Computed values

IrMg₄Zn₂ in R-3m, No. 166 was studied in r²SCAN, where its states at the Fermi level equals 0.24 per eV per atom.
MgY₅Zn₆ in Immm, No. 71 was studied in r²SCAN, where its states at the Fermi level equals 0.58 per eV per atom.
Within r²SCAN, HfMg in P-3m1, No. 164 is found to have a states at the Fermi level of 0.54 per eV per atom.
Within r²SCAN, AuBa₂In₇ in P4mm, No. 99 is found to have a states at the Fermi level of 0.35 per eV per atom.
Within r²SCAN, AuGa₃Mg₂ in Pmm2, No. 25 is found to have a states at the Fermi level of 0.27 per eV per atom.
SrGe2 in R-3m was studied in r²SCAN, where its states at the Fermi level equals 0.13 per eV per atom.
Within r²SCAN, Mg6GaSi2 in Immm is found to have a states at the Fermi level of 0.33 per eV per atom.
Ge₃LaRh₆Si in P-6m2, No. 187 was studied in r²SCAN, where its states at the Fermi level equals 0.35 per eV per atom.
Within r²SCAN, Ta2VW in Fm-3m is found to have a states at the Fermi level of 0.72 per eV per atom.
InNiZnZr in F-43m, No. 216 was studied in r²SCAN, where its states at the Fermi level equals 0.37 per eV per atom.
Within r²SCAN, Au₇Cd₁₆Na₆ in Fm-3m, No. 225 is found to have a states at the Fermi level of 0.35 per eV per atom.
Within r²SCAN, Co₃Fe₄ in C2/m, No. 12 is found to have a states at the Fermi level of 0.39 per eV per atom.